Calculated properties

When CaPN (P21/m, No. 11) is calculated with PBEsol, the Hill shear modulus is 43.47 GPa, the Hill Young's modulus E_H is 109.7 GPa, the Hill-averaged Poisson ratio is 0.262, the speed of sound (longitudinal, polycrystalline) is 6.819 km s⁻¹, the transverse acoustic velocity v_T in polycrystalline form is 3.875 km s⁻¹ and the Debye temperature from elastic constants is 506.2 K.

When La3YSe6 (P3m1) is calculated with MACE-MPA-0 (machine-learned potential), the Hill shear modulus is 14.62 GPa, the Hill Young's modulus E_H is 40.10 GPa, the C11 is 76.32 GPa, the C12 is 51.11 GPa, the C13 is 43.61 GPa and the C33 is 53.28 GPa.

When CuInBr4 (I-4) is calculated with PBEsol, the Hill shear modulus is 5.32 GPa, the Hill Young's modulus E_H is 12.89 GPa, the C11 is 10.52 GPa, the C12 is 2.79 GPa and the C13 is 7.49 GPa.

When intermetallic LaPt2Mg2 (P4/mmm, No. 123) is calculated with MACE-MPA-0 (machine-learned potential), the Hill shear modulus is 18.91 GPa, the Hill Young's modulus E_H is 52.47 GPa, the C11 is 108.8 GPa, the C12 is 51.27 GPa, the C13 is 70.54 GPa and the C33 is 96.75 GPa.

We ran PET-MAD-S 1.6+D3(BJ) (machine-learned potential) on Sr3Ca2ZnN3Cl3 (Cm, No. 8) and found that its Hill shear modulus is 37.05 GPa, its Hill Young's modulus E_H is 91.50 GPa, its highest phonon frequency at q = 0 for the cell used in the calculation is 449.1 cm^-1, its excess enthalpy over a mechanical mixture of R3m SrCaNCl and R3m SrZnNCl is -48.51 meV atom⁻¹, its Hill-averaged Poisson ratio is 0.235 and its speed of sound (longitudinal, polycrystalline) is 5.261 km s⁻¹.

When Sr2ZnS2F2 (P-4m2) is calculated with SevenNet-l3i5 (machine-learned potential), the Hill shear modulus is 31.19 GPa, the Hill Young's modulus E_H is 79.83 GPa, the C11 is 120.5 GPa, the C12 is 26.30 GPa, the C13 is 41.65 GPa and the C33 is 86.11 GPa.

When intermetallic Y2PtAg (Amm2, No. 38) is calculated with PET-OMAD-S (machine-learned potential), the Hill shear modulus is 26.44 GPa, the Hill Young's modulus E_H is 71.97 GPa, the Hill-averaged Poisson ratio is 0.361, the speed of sound (longitudinal, polycrystalline) is 3.695 km s⁻¹, the transverse acoustic velocity v_T in polycrystalline form is 1.723 km s⁻¹ and the Debye temperature from elastic constants is 204.9 K.

When beta-tellurium(VI) oxide is calculated with PET-OMAD-S (machine-learned potential), the Hill shear modulus is 82.14 GPa, the Hill Young's modulus E_H is 188.4 GPa, the C11 is 173.2 GPa, the C12 is -6.70 GPa, the C13 is 75.49 GPa and the C33 is 218.0 GPa.

We ran SevenNet-0 (machine-learned potential) on KLaHf2O6 (P4/mmm) and found that its Hill shear modulus is 87.63 GPa, its Hill Young's modulus E_H is 224.0 GPa, its C11 is 306.8 GPa, its C12 is 78.62 GPa, its C13 is 102.4 GPa and its C33 is 340.8 GPa.

We ran N12 on Ga2InAsSb2 (Imm2, No. 44) and found that its Hill shear modulus is 29.96 GPa, its Hill Young's modulus E_H is 75.08 GPa, its Hill-averaged Poisson ratio is 0.253, its H_V (empirical estimate) is 4.524 GPa, its speed of sound (longitudinal, polycrystalline) is 4.033 km s⁻¹ and its transverse acoustic velocity v_T in polycrystalline form is 2.319 km s⁻¹.

When Ga5N2AsSb2 (R3m, No. 160) is calculated with PET-OMat-S (machine-learned potential), the Hill shear modulus is 14.83 GPa, the Hill Young's modulus E_H is 40.98 GPa, the C11 is 62.52 GPa, the C12 is 47.32 GPa, the C13 is 51.08 GPa and the C33 is 121.1 GPa.

When CsAgCdTe2 (I-4m2) is calculated with PET-OMat-S+D3(BJ) (machine-learned potential), the Hill shear modulus is 7.90 GPa, the Hill Young's modulus E_H is 21.33 GPa, the C11 is 48.16 GPa, the C12 is 14.25 GPa, the C13 is 15.10 GPa and the C33 is 31.19 GPa.

When strontium zincate (SrZnO2) (P3121, No. 152) is calculated with rigid-ion Morse (force field), the Hill shear modulus is 25.77 GPa, the Hill Young's modulus E_H is 70.33 GPa, the C11 is 131.8 GPa, the C12 is 82.43 GPa, the C13 is 64.49 GPa and the C33 is 104.6 GPa.

When Ta3Co (P4/mmm) is calculated with PET-OMat-S (machine-learned potential), the Hill shear modulus is 44.38 GPa, the Hill Young's modulus E_H is 123.9 GPa, the C11 is 240.6 GPa, the C12 is 193.6 GPa, the C13 is 168.8 GPa and the C33 is 241.8 GPa.

When Y2Br4ICl (Cm, No. 8) is calculated with MACE-MPA-0+D3(BJ) (machine-learned potential), the Hill shear modulus is 5.45 GPa, the Hill Young's modulus E_H is 13.46 GPa and the Hill-averaged Poisson ratio is 0.236.

When Rb2Au6SiGe (R3m, No. 160) is calculated with PET-OMat-S (machine-learned potential), the Hill shear modulus is 11.54 GPa, the Hill Young's modulus E_H is 32.35 GPa, the C11 is 97.81 GPa, the C12 is 60.50 GPa, the C13 is 37.79 GPa and the C33 is 57.52 GPa.

We ran PET-MAD-S 1.6 (machine-learned potential) on intermetallic LaCuIn3 (I4mm, No. 107) and found that its Hill shear modulus is 35.10 GPa, its Hill Young's modulus E_H is 90.87 GPa, its C11 is 121.5 GPa, its C12 is 33.83 GPa, its C13 is 61.57 GPa and its C33 is 107.7 GPa.

When Zn5SSe3Te (R3m, No. 160) is calculated with Stillinger-Weber (force field), the Hill shear modulus is 33.18 GPa, the Hill Young's modulus E_H is 87.54 GPa, the C11 is 144.7 GPa, the C12 is 66.92 GPa, the C13 is 50.04 GPa and the C33 is 113.0 GPa.

We ran MACE-MPA-0 (machine-learned potential) on FeAsF6 (R-3) (remark: not the ground state; doubtful: it relaxed to a cell whose proportions differ from the given one's by over 8%) and found that its Hill shear modulus is 39.59 GPa, its Hill Young's modulus E_H is 100.9 GPa, its C11 is 125.5 GPa, its C12 is 38.38 GPa, its C13 is 60.09 GPa and its C33 is 103.9 GPa.

When intermetallic IrNiSn4 (P4/mmm, No. 123) is calculated with PET-OMat-S (machine-learned potential), the Hill shear modulus is 34.29 GPa, the Hill Young's modulus E_H is 91.25 GPa, the C11 is 130.9 GPa, the C12 is 74.61 GPa, the C13 is 62.29 GPa and the C33 is 148.1 GPa.

We ran MACE-MPA-0 (machine-learned potential) on TiFe2Cr (P4/mmm) and found that its Hill shear modulus is 77.47 GPa, its Hill Young's modulus E_H is 197.0 GPa, its C11 is 224.8 GPa, its C12 is 110.1 GPa, its C13 is 100.6 GPa and its C33 is 220.9 GPa.

We ran PET-OMAD-S (machine-learned potential) on Ba2AuO2F (R-3m, No. 166) and found that its Hill shear modulus is 9.55 GPa, its Hill Young's modulus E_H is 26.79 GPa, its C11 is 75.39 GPa, its C12 is 54.19 GPa, its C13 is 38.57 GPa and its C33 is 40.68 GPa.

When gallium bismuth oxide (GaBiO4) (Cmmm, No. 65) is calculated with PBEsol, the Hill shear modulus is 74.63 GPa, the Hill Young's modulus E_H is 195.2 GPa, the Hill-averaged Poisson ratio is 0.308, the speed of sound (longitudinal, polycrystalline) is 5.794 km s⁻¹, the transverse acoustic velocity v_T in polycrystalline form is 3.053 km s⁻¹ and the Debye temperature from elastic constants is 445.8 K.

When Sr2AuO2Cl (R-3m, No. 166) is calculated with PBEsol, the Hill shear modulus is 17.86 GPa, the Hill Young's modulus E_H is 48.32 GPa, the C11 is 86.11 GPa, the C12 is 47.84 GPa and the C13 is 35.46 GPa.

We ran SevenNet-0 (machine-learned potential) on intermetallic Sc2Mn2NiRh3 (Fmmm, No. 69) and found that its Hill shear modulus is 30.86 GPa, its Hill Young's modulus E_H is 86.00 GPa, its highest phonon frequency at q = 0 for the cell used in the calculation is 223.3 cm^-1, its excess enthalpy over a mechanical mixture of P4/mmm ScMnRh2 and P4/mmm ScMnNi2 is -5.085 meV atom⁻¹, its Hill-averaged Poisson ratio is 0.393 and its speed of sound (longitudinal, polycrystalline) is 4.784 km s⁻¹.

When WNi2Ag (P4/mmm) is calculated with MACE-MPA-0 (machine-learned potential), the Hill shear modulus is 63.17 GPa, the Hill Young's modulus E_H is 166.8 GPa, the C11 is 270.4 GPa, the C12 is 94.14 GPa, the C13 is 114.0 GPa and the C33 is 211.8 GPa.

We ran MACE-MPA-0 (machine-learned potential) on VMnIrNi (Pmmm) and found that its Hill shear modulus is 127.7 GPa, its Hill Young's modulus E_H is 317.6 GPa, its Hill-averaged Poisson ratio is 0.243, its speed of sound (longitudinal, polycrystalline) is 5.684 km s⁻¹, its transverse acoustic velocity v_T in polycrystalline form is 3.311 km s⁻¹ and its Debye temperature from elastic constants is 468.5 K.

We ran MACE-MPA-0 (machine-learned potential) on intermetallic Ni6InSn (P-6m2, No. 187) and found that its Hill shear modulus is 63.14 GPa, its Hill Young's modulus E_H is 167.2 GPa, its C11 is 241.1 GPa, its C12 is 121.0 GPa, its C13 is 106.2 GPa and its C33 is 273.9 GPa.

When intermetallic SrNiAuGa (R3m, No. 160) is calculated with MACE-MPA-0 (machine-learned potential), the Hill shear modulus is 22.33 GPa, the Hill Young's modulus E_H is 58.52 GPa, the C11 is 97.76 GPa, the C12 is 46.14 GPa, the C13 is 25.83 GPa and the C33 is 78.81 GPa.

We ran SevenNet-0 (machine-learned potential) on intermetallic MoCuAl (Fmmm, No. 69) (remark: doubtful: it relaxed to a cell whose proportions differ from the given one's by over 8%) and found that its Hill shear modulus is 35.51 GPa, its Hill Young's modulus E_H is 98.18 GPa, its Hill-averaged Poisson ratio is 0.382, its speed of sound (longitudinal, polycrystalline) is 5.187 km s⁻¹, its transverse acoustic velocity v_T in polycrystalline form is 2.263 km s⁻¹ and its Debye temperature from elastic constants is 309.3 K.

We ran PET-OMAD-S (machine-learned potential) on TaMoRu3Pt3 (P-6m2) and found that its Hill shear modulus is 135.8 GPa, its Hill Young's modulus E_H is 352.8 GPa, its C11 is 458.4 GPa, its C12 is 202.0 GPa, its C13 is 190.6 GPa and its C33 is 555.1 GPa.

We ran EAM (force field) on ordered Zr0.5Ti0.5Ni3 (Cmmm, No. 65) and found that its Hill shear modulus is 47.21 GPa, its Hill Young's modulus E_H is 127.3 GPa, its highest phonon frequency at q = 0 for the cell used in the calculation is 341.0 cm^-1, its excess enthalpy over a mechanical mixture of I4/mmm TiNi3 and I4/mmm ZrNi3 is -9.764 meV atom⁻¹, its Hill-averaged Poisson ratio is 0.349 and its speed of sound (longitudinal, polycrystalline) is 4.987 km s⁻¹.